Computed values

transition-state theory on rev-vdW-DF2//r²SCAN+rVV10 run on hydroxylated monoclinic ZrO2 (-111) surface with a bridging OH density of 4.5 nm⁻², ethanol adsorbed, simulation cell cross-section 1.33 nm² (remark: not checked against measurements; includes a rearrangement of the surface) finished: Arrhenius parameter E_a of molecular desorption at 250 °C = 1.17 eV, log10 of the molecular desorption rate constant in s⁻¹ at 150 °C = 3.2, log10 of the molecular desorption rate constant in s⁻¹ at 250 °C = 5.9, log10 of the molecular desorption rate constant in s⁻¹ at 350 °C = 7.7, log10 of the molecular desorption rate constant in s⁻¹ at 450 °C = 9.0
scalar-relativistic ωB97M-V run on free pair of neutral magnesium and tellurium atoms, collision: head-on, energy: CM frame, electronic state: lowest found (remark: not checked against measurements) finished: r_min at 1 eV = 1.962 Å, r_min at 3 eV = 1.838 Å, r_min at 10 eV = 1.604 Å, r_min at 30 eV = 1.319 Å, r_min at 100 eV = 1.015 Å, r_min at 300 eV = 0.778 Å
transition-state theory on rev-vdW-DF2//r²SCAN+rVV10 run on clean molybdenum (110) surface, reaction MoCl5 → MoCl4* + Cl* at a full inhibitor layer of p-toluidine (bound by toluidine → C7H8N* + ½ H2; 2.0 per nm²), less one molecule per cell,, cell footprint 1.54 nm², gas pressure set to 10 Pa (remark: not checked against measurements; an upper limit; other bonds change too; with estimated vibrations) finished: log10(r_net / s⁻¹) per site at 250 °C, competing reactions neglected = 4.1, log10(r_net / s⁻¹) per site at 400 °C, competing reactions neglected = 4.1, log10(r_net / s⁻¹) per site at 550 °C, competing reactions neglected = 4.0
DFT (r2SCAN) run on amorphous In-Ga mixed oxide with a molar In-to-Ga ratio of 1:2, O atom (bonded to 2 In and 1 Ga; 2.50 Å from the defect) at interstitial H (charge -1; as H on metal; nearest metals In at 1.8 Å, Ga at 1.9 Å, Ga at 3.2 Å, In at 3.3 Å and Ga at 3.7 Å) (remark: not checked against measurements; a learned potential made the glass; usually not the lowest form at this charge; without the cell's charged background, about 0.2 eV higher per unit of positive charge; with the core hole its sign may differ) finished: initial-state O 1s core-level shift (CLS) from the mean O binding energy in the defect-free film = -0.12 eV, initial-state O 1s core-level shift (CLS) from the same atom's binding energy in the pristine structure = -0.21 eV
rev-vdW-DF2 run on CH3CH2CH2CH adsorbed on Al-terminated θ-CuAl2(001) (remark: this method missed its lab check) finished: E_f (vs. CH4(g), H2(g)) = 2.11 eV
transition-state theory on rev-vdW-DF2//r²SCAN+rVV10 run on a-Si3N4 slab terminated by NH2 (4.3 nm⁻²) and NH (4.3 nm⁻²), reaction [C11H19O2]* + HfCl4 → Cl* + [C11H19O2]HfCl3 at a full inhibitor layer of 2,2,6,6-tetramethyl-3,5-heptanedione (enol) (bound by Hthd + NH2* → C11H19O2* + NH3; 1.7 per nm²), cell footprint 1.16 nm², gas pressure set to 10 Pa (remark: not checked against measurements; from a constrained structure, not a true saddle; its edge-sharing tetrahedra may be unusually reactive; one patch of a glass that a learned potential made; the final products' energy is unknown; the slab has a lower form; with estimated vibrations) finished: log10(r_net / s⁻¹) per site at 150 °C, competing reactions neglected = -36.1, log10(r_net / s⁻¹) per site at 250 °C, competing reactions neglected = -29.5, log10(r_net / s⁻¹) per site at 350 °C, competing reactions neglected = -25.1
RPBE//rev-vdW-DF2 run on reaction Ru(C6H6)(chd)* → Ru(cyclo[CCHCHCHCHCH])(chd)* + H* on Ru(0001) precovered with 2.5 CN per nm², 1.59 nm² cell, chd: 1,3-cyclohexadiene (remark: any barrier to entering the layer is left out) finished: apparent activation barrier, referenced to the gas-phase reactant = 0.72 eV
HSE06+rVV10 on r²SCAN+rVV10 geometries run on one Sc atom on a perfect, vacancy-free 1T-PtS2 ML sheet (freestanding) (remark: the same calculation in r2SCAN+rVV10 missed its lab check) finished: adsorption energy at the most stable site, relative to the isolated atom (positive = bound) = 5.77 eV, transition-state energy relative to the isolated atom, for passage through the sheet = -3.52 eV
DFT (r2SCAN) run on Si (Fd-3m, cubic), ordered alloy with titanium at a site fraction x = 1/16 on the silicon sublattice, neutral Si15Ti supercell, space group F-43m, (111)[11-2] shear, all other stress components relaxed finished: true shear stress τ at γ = 19.2% = 6.08 GPa, true shear stress τ at γ = 20.1% = 6.16 GPa, true shear stress τ at γ = 20.6% = 6.20 GPa
HSE06 on r²SCAN geometries run on amorphous Ga-Zn mixed oxide with a molar Ga-to-Zn ratio of 5:1, O atom (bonded to 3 Ga; 2.85 Å from the defect) at an O vacancy holding two H (charge +2; as one H on metal and a hydroxyl; the missing O was bonded to 3 Ga; nearest metals Ga at 1.8 Å, Ga at 1.9 Å, Ga at 2.2 Å, Ga at 3.4 Å and Ga at 3.7 Å) (remark: such values missed their lab check; a learned potential made the glass) finished: oxygen-17 quadrupolar coupling C_Q = 5.02 MHz
ωB97M-V//PBE0-D3(BJ) run on gas-phase reaction P(NEtMe)3 + H2O → P(NEtMe)2(OH) + HNEtMe (remark: not checked against measurements) finished: reaction enthalpy ΔH_r at T = 298 K = -18.4 kJ/mol, Gibbs energy change on reaction at 298 K and 1 bar = -30 kJ/mol, Gibbs energy change on reaction at 500 K and 1 bar = -40 kJ/mol, Gibbs energy change on reaction at 700 K and 1 bar = -50 kJ/mol
LC-ωPBE-D3(BJ)/SMD//B3LYP-D4 run on the aqueous reaction H2O + Ge(OH)2(OGeH3)2 → GeH3(OH) + Ge(OH)3(OGeH3), undissociated molecules at 1 mol/L in pure water, no explicit solvent (remark: checked against only a few measurements) finished: ΔG_rxn at 25 °C = -2.8 kJ/mol